DFT results

Within RPBE, an adsorbed Mg monomer at a type-B step (triangular microfacet) on Cu(111) (remark: the same calculation in r2SCAN+rVV10 missed its lab check on metal adatoms) is found to have an E$_{ads}$(step foot) relative to the gas-phase atom (negative = exothermic) of -1.854 eV.
a single Ir adatom at a B step (with a triangular microfacet) of fcc Co(111) was studied in r2SCAN+rVV10 (remark: this method missed its lab check on metal adatoms; the adatom is metastable, as it's lower once it enters or rearranges the surface), where its E$_{ads}$(step foot) relative to the gas-phase atom (negative = exothermic) equals -6.971 eV.
an isolated Al adatom at an Ti-alloyed A-type step edge on Al(111) (Ti in alternate edge sites) was studied in GGA-PBEsol (remark: the same calculation in r2SCAN+rVV10 missed its lab check on metal adatoms; the added element's arrangement is assumed), where its E$_{ads}$(step foot) relative to the gas-phase atom (negative = exothermic) equals -3.877 eV.
Within r2SCAN+rVV10, a single Nb adatom at an A step (with a square microfacet) of Ni(111) (remark: this method missed its lab check on metal adatoms; the adatom is metastable, as it's lower once it enters or rearranges the surface) is found to have an E$_{ads}$(step foot) relative to the gas-phase atom (negative = exothermic) of -6.405 eV.